## magnesium lead sulfide (MgPbS2) (Pmmn, no. 59)
DFT (LDA) results
directional harmonic mean hole mass ⟨1/m_h*⟩⁻¹: 0.371 m_e

## wurtzite aluminum antimonide, under biaxial strain of +1.6% in the (0001) plane
DFT-PBEsol results
remark: doubtful
static relative permittivity: 13
experiment: unstrained AlSb (F-43m): static permittivity = 11.2

## MnRuPtCo (P4mm)
MACE-MPA-0 (machine-learned potential) results
remark: not the ground state
mean atomic volume: 14 A^3/atom

## zinc-blende gallium nitride, under biaxial strain of -1.2% in the (110) plane
HSE06@PBE results
calculated bandgap energy: 3.1 eV
experiment: unstrained GaN (zincblende, F-43m): band gap = 3.23 eV (direct, modulated photoreflectance)

## PtCo2Ni intermetallic (P3m1, no. 156), under uniaxial strain of -2.4% in the [1-100] direction
revTPSS results
mean density of states in a window of roughly ±0.2 eV centred on E_F: 0.816 states/eV per atom
⟨v_F⟩: 3.795 10⁵ m/s
electron spin polarization in an energy window around E_F: -60.15 %
largest atomic spin magnetic moment: 1.789 μ_B

## L11 PtCu, under biaxial strain of -0.5% in the (0001) plane
DFT-PBEsol results
⟨v_F⟩: 7.658 10⁵ m/s
strain-induced change in total energy: 1.000 meV atom⁻¹
direction-averaged in-plane stress σ_ip (positive for tension): -2.154 GPa

## tantalum vanadium carbide (Ta2VC3) (P-3m1, no. 164)
DFT-PBEsol results
mean density of states in a window of roughly ±0.2 eV centred on E_F: 0.404 states/eV per atom

## LuYIn4Ga2 (Pmm2), +3% biaxial strain in the (001) plane
DFT-r2SCAN results
mean density of states in a window of roughly ±0.2 eV centred on E_F: 0.403 states/eV per atom